compound; space group; case; method; remark; result
the aqueous reaction H2O2 + Sn(OH)3(NHSnF3) → SnF3(OOH) + Sn(OH)3(NH2); -; undissociated molecules at 1 mol/L in pure water, no explicit solvent; ωB97M-V/SMD//B3LYP-D4; checked against only a few measurements; "Gibbs energy of reaction at 25 °C 27.7 kJ/mol; electronic energy of reaction 36.7 kJ/mol"
In-Ga-Zn oxide (amorphous, 1:3:6 metal atomic ratio); -; "O atom (neighbours Zn at 1.92 Å (which has 4 O), Zn at 2.00 Å (5 O), In at 2.02 Å (4 O); 2.41 Å from the defect) at an O vacancy with one H 2.9 Å away (charge -1; as H on metal; the missing O was bonded to 1 Ga and 2 Zn; the metals nearest to the vacant site are Ga at 1.5 Å, Zn at 1.7 Å, Zn at 1.8 Å, Zn at 2.7 Å and Ga at 3.3 Å)"; LAK on r2SCAN geometries; "such values missed their lab check; a learned potential made the glass; metals trap two of the electrons, and in HSE06 such forms are almost never as stable as charge +1"; "quadrupole coupling C_Q of ¹⁷O -4.69 MHz; field-gradient asymmetry η 0.78"
α-cristobalite SiO₂(101) surface with 4.9 F atoms per nm²; -; "C atom (bonded to 3 H and N; one of 8 alike) of intact adsorbed Zr(NMe2)4, adsorbate coverage of 0.61 per nm²"; r2SCAN ΔSCF on r2SCAN+rVV10 geometries; "its lab check passed, but had no case like this; at best metastable, as a reacted form is lower"; core-level C 1s binding energy (from the vacuum level of the adsorbate-free surface, calibrated to one measured line) 291.41 eV
monoclinic zirconia; -; silicon–oxygen complex (Si_Zr–Oᵢ), charge +1, spin 1/2, about C1 symmetry, nucleus: O with 1 Si at 1.78 Å and 2 Zr at 2.10 to 2.22 Å, 2.3 Å from the atom with the most spin; HSE06; -; "isotropic ¹⁷O hyperfine coupling a -14.3 MHz; axial ¹⁷O hyperfine coupling b (A∥ = a + 2b) -13.0 MHz; quadrupole coupling eQVzz/h of ¹⁷O -3.14 MHz; field-gradient asymmetry η 0.14; net spin on the atom (in its Voronoi cell) 0.074 electrons; net s spin on the atom (in its PAW sphere) 0.002 electrons"
amorphous Al2O3 on amorphous SiO2; -; "O atom (bonded to 4 Al at 1.82 to 1.99 Å; 4.8 Å from the defect's centre; 1.6 Å into the amorphous Al2O3 from the interface) at an O vacancy with added 2 F (charge 0; 1.8 Å into the amorphous Al2O3 from the interface) in a stack"; HSE06 ΔSCF; "atoms' shifts narrowly missed their lab check; one small model of the interface; includes a wider rearrangement of the stack"; core-level O 1s binding-energy shift (relative to the same atom without the defect) 0.45 eV
tetragonal molybdenum disilicide (MoSi₂); No. 139; (001) cleavage through a layer of interstitial C, C11b structure with 2.44 C atoms per nm² (equivalently 1 per 4 2D primitive cells), neutral cell, separation between planes 1.33 Å apart, both faces terminated by Si, relaxed fracture surface with C on it; r2SCAN; -; "Bader charge of C -2.16 e; shortest C-Si distance 1.768 Å; height of C above the outermost host atom 0.25 Å"
baddeleyite-type hafnium oxide; -; lanthanum–copper complex (La_Hf–Cuᵢ), total magnetization (μB): 0 for q = +2, 1 for q = +1, metastable minimum for q = +1; HSE06; -; "mass-weighted displacement ΔQ between the charge states (+2/+1) 2.05 amu^½ Å; largest displacement of an atom between the charge states (+2/+1) 0.11 Å"
HfZrO4; Pc; Ta on Hf's site next to a vacancy of Zr, an ordered alloy, in its lowest form at each charge; DD-r2SCAN; "its two charges lie on unlike sites or axes; not checked against measurements"; "transition level above valence band (-1/-3) 2.11 eV; pressure coefficient of the transition level's height above the valence band (-1/-3) 16 meV/GPa; pressure coefficient of the transition level's depth below the conduction band (-1/-3) -2 meV/GPa"
α-alumina; -; carbon–yttrium complex (C_O–Y_Al), charge -1, spin 1/2, about C1 symmetry, nucleus: Al with 5 O at 1.88 to 2.07 Å and 1 C at 1.89 Å, 1.89 Å from the atom with the most spin; PBEsol on HSE06 geometries; the isotropic part lacks core polarization; "isotropic ²⁷Al hyperfine coupling a -39.5 MHz; axial ²⁷Al hyperfine coupling b (A∥ = a + 2b) 1.19 MHz"
amorphous ZrSiO4; -; reaction Zr-O + NH3 → Zr-NH2 + H-O of one molecule with one Zr-O bond, at one 1.98 Å bond picked for a low transition state, with the attacked Zr bonded to 6 O, and the leaving O to 2 Zr at an angle of 103° to the bond; transition-state theory on r2SCAN+rVV10; "not checked against measurements; a learned potential made the glass; other bonds change too; the search is unsure in glasses with a metal; the attacked bond doesn't fully break; no tunnelling or back reaction"; "log10 of the rate constant in s⁻¹ (once the molecule is beside the bond, 400 °C) 4.1; log10 of the rate per bond in s⁻¹ (in equilibrium with the gas at 1 bar, 400 °C) 4.0; log10 of the rate constant in s⁻¹ (once the molecule is beside the bond, 900 °C) 7.8; log10 of the rate per bond in s⁻¹ (in equilibrium with the gas at 1 bar, 900 °C) 5.2"
reaction Hf(CpH)Cl* → Hf(CpH)* + Cl* on Hf/N-terminated HfN(100); -; -; harmonic transition-state theory on rev-vdW-DF2; this method missed its lab check on barriers; "log10 of the forward rate constant in s⁻¹ (200 °C) 3.1; log10 of the forward rate constant in s⁻¹ (300 °C) 4.8; log10 of the forward rate constant in s⁻¹ (400 °C) 6.0; log10 of the backward rate constant in s⁻¹ (300 °C, per site at unit coverages) 9.2"
oxidative addition of CH₃CH₂I at the Ir centre of Ir(Me-amd)(CO)₂ in the gas phase to yield Ir(Me-amd)(C₂H₅)I(CO)₂; -; Me-amd: N,N'-dimethylacetamidinate; r2SCAN-D4//ωB97X-D3(BJ); "the same calculation in ωB97M-V missed its lab check on transition metals' reaction enthalpies; the path may end in a higher isomer of the product"; reaction enthalpy at 298 K -102.3 kJ/mol
β-Si3N4(0001) with 6.0 NH2 and 6.0 NH per nm²; -; "band of the C-C stretch of CH bonded to two C and Ru (mixed with the skeletal bend at CH bonded to two C and Ru; C-C stretch of CH2 bonded to two C; the lower in wavenumber of 2 such; one mode per cell) at the reacting site after the step Ru(chd)(CO)3 → Ru(chd)(CO)2* + CO (chd = 1,3-cyclohexadiene), 1.5 nm² cell"; rev-vdW-DF2; the product may have lower forms; mean length of the stretching bonds 1.432 Å
CH₃C adsorbed on Ir(100); -; slab area 1.19 × 10⁻¹⁴ cm² per cell; r2SCAN+rVV10//rev-vdW-DF2; -; "mean formation energy per adsorbate (0.8 per nm², against CH4(g) and H2(g)) 0.63 eV; mean formation energy per adsorbate (3.4 per nm², against CH4(g) and H2(g)) 0.63 eV; mean formation energy per adsorbate (5.0 per nm², against CH4(g) and H2(g)) 0.75 eV; mean formation energy per adsorbate (6.7 per nm², against CH4(g) and H2(g)) 0.82 eV; mean formation energy per adsorbate (7.6 per nm², against CH4(g) and H2(g)) 0.97 eV; mean formation energy per adsorbate (8.4 per nm², against CH4(g) and H2(g)) 1.12 eV"
the gas-phase ligand exchange WF6 + Ga(CH3)3 → W(CH3)F5 + Ga(CH3)2F; -; -; ωB97X-D3(BJ); -; "reaction entropy at 298 K and 1 bar 34.0 J/(mol K); zero-point contribution to the reaction enthalpy 1.3 kJ/mol"
the reactant complex of the gas-phase ligand exchange Mo((CH3)3CN)2Cl2 + AlH3 → MoH((CH3)3CN)2Cl + AlH2Cl; -; singlet; r2SCAN-D4//ωB97X-D3(BJ); not checked against measurements; enthalpy at 298 K relative to the separated reactants -127.3 kJ/mol
amorphous Nb2O5; -; reaction Nb-O + H2S → Nb-SH + H-O of one molecule with one Nb-O bond, at one 2.01 Å bond picked for a low transition state, with the attacked Nb bonded to 5 O, and the leaving O to 2 Nb at an angle of 151° to the bond; PBE0-D3(BJ) on r2SCAN+rVV10 geometries; "a learned potential made the glass; the attacked bond doesn't fully break"; "theoretical gap of the cell at Γ (at the transition state) 4.66 eV; theoretical gap of the cell at Γ (in the product) 3.98 eV"
third transition state for cleavage of the In–O bond in the In₂O₃ cluster model InF₂(H₂O)-OIn(OH)₂(H₂O) by HF₂⁻ in aqueous solution; -; "3 further explicit waters, etchant at 1 mol/L, a path on which the metal first binds the new group; at this point: 2 H transfers"; ωB97M-V/SMD//B3LYP-D4; -; "In-O Wiberg bond order (bond to the leaving group) 0.27; intrinsic atomic orbital charge on the central In 1.63 e; intrinsic atomic orbital charge on the leaving O -0.78 e"
Si(100)-(2×1), with one H on each dimer atom; -; reaction Si-H* + TaCl5 → Si-Cl* + TaHCl4 (ligand's swap with surface hydrogen), 1.18 nm² cell; RPBE//r2SCAN+rVV10; not checked against measurements; "adsorption energy before reaction (negative if bound) 0.40 eV; reaction energy (from the separated reactants to the separated products) 0.36 eV; reaction energy (from the separated reactants to the adsorbed products, before desorption) 0.96 eV; desorption energy of the gaseous product -0.60 eV"
clean β-Ga₂O₃(010); -; ordered monolayer of C6H6O (R-OH → RO* + H*, R = phenyl, H* on a surface anion); optB88-vdW on rev-vdW-DF2 geometries; "not checked against measurements; the uncoated surface has a lower, rebuilt form; a small difference, which magnifies errors"; reaction energy per added molecule (on going from 2.91 to 4.37 per nm², negative if favourable) -2.0 eV
hexagonal silicon carbide (SiC); No. 186; brittle cleavage parallel to the (101̄0) crystallographic plane, 6H polytype, a cut that shares one atomic plane's atoms between the two sides, with Si and C outermost on both sides; r2SCAN; this cut was chosen for its relaxed work, and a flat one may break fewer bonds; "rigid separation energy (at a rigid opening of 1.05 Å) 4.947 J/m²; rigid separation energy (at a rigid opening of 1.4 Å) 6.318 J/m²; rigid separation energy (at a rigid opening of 1.9 Å) 7.261 J/m²; rigid separation energy (at a rigid opening of 2.6 Å) 7.578 J/m²; rigid separation energy (at a rigid opening of 3.6 Å) 7.624 J/m²"
otherwise uncovered AlN(112̄0); -; "reaction N2H4(g) + H* → N2H3* + H2(g) (exchange with a surface group; the molecule's H atom bonds to the surface group's H atom, and the rest of the molecule stays on the surface) at a surface Al atom, simulation box cross-sectional area: 1.07 nm2"; transition-state theory on RPBE//r2SCAN+rVV10; "not checked against measurements; the barrier may be largely the molecule's release from another site"; "log10 of the rate of crossing the barrier in s⁻¹ (from the gas at 1 Torr, per free site, 1350 °C) 2.4; log10 of the rate of crossing the barrier in s⁻¹ (from the gas at 1 Torr, per free site, 1600 °C) 2.4; log10 of the rate constant of crossing the barrier in s⁻¹ (from the adsorbed state, 1100 °C) 9.8; log10 of the rate constant of crossing the barrier in s⁻¹ (from the adsorbed state, 1350 °C) 10.4; log10 of the rate constant of crossing the barrier in s⁻¹ (from the adsorbed state, 1600 °C) 10.9"
amorphous In-Ga-Zn oxide (In:Ga:Zn = 2:3:1); -; "In atom (bonded to 5 O; 2.62 Å from the defect) at interstitial H (charge -1; as a hydroxyl; nearest metals In at 2.6 Å, Ga at 2.8 Å, In at 2.9 Å, Ga at 3.0 Å and In at 3.1 Å)"; r2SCAN; "not checked against measurements; a learned potential made the glass; metals trap two of the electrons, and in HSE06 such forms are almost never as stable as charge +1; includes a lasting rearrangement of the glass; without the cell's charged background, about 0.2 eV higher per unit of positive charge; with the core hole its sign may differ"; "initial-state In 1s binding-energy shift (relative to its element's mean in the defect-free film) 0.47 eV; initial-state In 1s binding-energy shift (relative to the same atom without the defect) 0.24 eV"
(CH3)3CNH2 adsorbed on Ru(0001) precovered with 1.3 dmbd per nm²; -; 1.59 nm² cell, dmbd: 2,3-dimethylbutadiene; optB88-vdW//rev-vdW-DF2; "the same calculation in rev-vdW-DF2 missed its lab check on clean surfaces; the clean surface's cell may differ in width"; change in adsorption energy from the clean surface (positive if weaker) 0.24 eV
ZnTe; F-43m; P on Te's site next to interstitial H, in its lowest form at each charge; HSE06; "the pair may not be bound; not checked against measurements"; "lowest principal value of the elastic dipole (positive if it expands the crystal) (charge -2, Fermi level at the valence band top) -4.9 eV; middle principal value of the elastic dipole (positive if it expands the crystal) (charge -2, Fermi level at the valence band top) -3.7 eV; highest principal value of the elastic dipole (positive if it expands the crystal) (charge -2, Fermi level at the valence band top) -3.0 eV"
hydroxylated wurtzite ZnO(0001), with 5.6 bridging OH per nm²; -; ordered monolayer of the aminosilane C16H37NSi (O-H* + R-SiMe2(NMe2) → O-SiMe2R* + HNMe2, R = dodecyl), 2.77 molecules per nm², 1 per cell; BEEF-vdW on rev-vdW-DF2 geometries; "this kind of calculation missed its lab check; the polar slab has an unscreened field; such changes were mostly too negative"; change in work function on coating (the step in the vacuum level, with no band bending) 0.80 eV
amorphous In-Ga-O with In:Ga = 1:2; -; O atom (bonded to 1 In and 2 Ga at 1.89 to 2.11 Å) (the higher in coupling of 2 such), non-defective cell, melt-quench realization 5; r2SCAN with semicore states; "such values missed their lab check; a learned potential made the glass"; quadrupole coupling C_Q of ¹⁷O 4.54 MHz
H_i in a-In-Sc-O (In:Sc = 5:1); -; site mean; DD-PBE0 + transition-state theory with r2SCAN prefactors; "a learned potential made the glass; not checked against measurements"; "log10 of the lowest-barrier hop's rate per second (charge +1, the proton moves to another O, at 100 °C) 5.5; log10 of the lowest-barrier hop's rate per second (charge +1, the proton moves to another O, at 250 °C) 7.6; log10 of the lowest-barrier hop's rate per second (charge +1, the proton moves to another O, at 400 °C) 8.8"
Ga dangling bond (back-bonds to two As and one O) near Al₂O₃ on In₀.₅Ga₀.₅As(001) with a cation-terminated surface; -; 0.5 Å into the In0.5Ga0.5As from interface 1, the upper cation-terminated (001) face of In0.5Ga0.5As against Al2O3, total charge 0, reaction: Ga• + HF → Ga-F + H; HSE06; "one path at one site in one model; the released atom ends up bonded, not free; an end point may not be fully relaxed; more than one step, with one saddle converged; not checked against measurements"; energy of the transition state relative to the neutral dangling bond alone and HF in the gas 0.48 eV
gaseous GaMe3(NHMe2); -; name: (dimethylamine)trimethylgallium; G0W0@ωB97X-D3(BJ)//ωB97X-D3(BJ); not checked against measurements; "binding energy of occupied level 14 (counted from the highest, with levels of like energy grouped) 24.0 eV; binding energy of occupied level 15 (counted from the highest, with levels of like energy grouped) 24.1 eV; binding energy of occupied level 16 (counted from the highest, with levels of like energy grouped) 29.5 eV"
bare Rh(111); -; ordered monolayer of the phosphonic acid C8H19O3P (R-PO(OH)2 → RPO3* + H2, R = octyl), 4.02 molecules per nm², 1 per cell; r2SCAN+rVV10 on rev-vdW-DF2 geometries; not checked against measurements; "reaction energy per molecule (from the uncoated surface and the gas, negative if favourable) -1.63 eV; work function of the uncoated surface 5.25 eV"
one H2 molecule on free-standing graphene with a divacancy whose 4 rim atoms each carry one H; -; -; HSE06-D3(BJ) on r2SCAN+rVV10 geometries; "r2SCAN+rVV10 missed its lab check on the few such cases measured; partly strain, at r2SCAN+rVV10's lattice constant"; "energy relative to the free gas (at the transition state for passing through) 2.62 eV; barrier to pass through the sheet from its physisorption well 2.70 eV"